Simulation summary

[r2SCAN+SOC] trigonal ordered Hf0.625Zr0.375C (P3m1), neutral vacancy on the C sublattice (site 8 of 8), 48-atom supercell, referenced to the pure elements (remark: doubtful: it includes the strain energy of another functional's geometry): formation energy = 1.05 eV
[PET-OMat-S (machine-learned potential)] hexagonal GaY6Sb2 (P-62m), (10-10) slab, 7.1 Å slab: E_surf = 0.81 J m-2
[r2SCAN+SOC] trigonal ZnPdY (P31m), Au replacing Zn, site fraction 1/9: density of states within about 0.4 eV of the Fermi energy = 0.614 states/eV per atom
[r2SCAN+D3(BJ)] monoclinic GeSi2O6 (C2/c), vanadium replacing Ge, site fraction 1/4: net spin magnetic moment per cell = 1 μB, maximum spin magnetic moment on a single atom = 0.805 μB